Crystal & Space group & Functional & Result \\
\hline
Hf3Pd2Al7 & R-3m & r2SCAN meta-GGA & bare Drude plasma energy 3.30 eV; smallest principal value of unscreened ħω_p 3.09 eV; energy of the lowest-lying plasmon 17.03 eV; solar absorptance α_s (opaque) 45 %; visible light transmittance of a 10 nm film 18 %; hyperbolic window width 0.00 eV \\
NaCu3F6 & Cmmm & r²SCAN+U & bare Drude plasma energy 1.15 eV; smallest principal value of unscreened ħω_p 0.90 eV; energy of the lowest-lying plasmon 1.03 eV; transparency window width above the plasmon energy 4.46 eV; solar absorptance α_s (opaque) 90 %; visible light transmittance of a 10 nm film 93 % \\
MgAu4In & Cmmm & r2SCAN meta-GGA & bare Drude plasma energy 7.83 eV; smallest principal value of unscreened ħω_p 7.60 eV; negative of the ratio of the real to the imaginary part of the permittivity at 633 nm 1.8; solar absorptance α_s (opaque) 22 %; visible light transmittance of a 10 nm film 35 %; hyperbolic window width 0.00 eV \\
Hf4Al3 & P6/mmm & r2SCAN meta-GGA & bare Drude plasma energy 3.50 eV; smallest principal value of unscreened ħω_p 2.71 eV; energy of the lowest-lying plasmon 16.10 eV; negative of the ratio of the real to the imaginary part of the permittivity at 633 nm 0.16; solar absorptance α_s (opaque) 38 %; visible light transmittance of a 10 nm film 18 % \\